First-principles data

triclinic Sn2Al19Pt28La7 (P1), distant dopant pair | r2SCAN | minimum Sn–Sn separation: 5.443 Å